Q: What does transition-state theory on rev-vdW-DF2//r²SCAN+rVV10 (no better than guessing on published processes) give for the initial uptake of tricarbonyl(trimethylenemethane)ruthenium after the inhibitor butanethiol (100 Pa; a full layer wherever it stays) on bare C54-TiSi2(001) versus amorphous SiO2 with 4.1 OH per nm² (precursor at 10 Pa) (remark: this method missed its lab check on sticking probabilities; first steps on ideal surfaces, not a film's selectivity; one patch of a glass that a learned potential made; the limits are for a further step that takes 1 s or no time; the reference surface relaxed to a lower form; the slab has a lower form; this approach missed its lab check on selectivity; uptake on TiSi2(001) is rough)?
A: The lower bound on log10 of the TiSi2(001):SiO2 uptake-rate ratio at 250 °C is -33.1, the lower bound on log10 of the TiSi2(001):SiO2 uptake-rate ratio at 350 °C is -27.9, the upper limit of the common logarithm of the ratio of the uptake rate on the (001) surface of TiSi2 to that on SiO2 at 250 °C is -30.7 and the upper limit of the common logarithm of the ratio of the uptake rate on the (001) surface of TiSi2 to that on SiO2 at 350 °C is -23.8.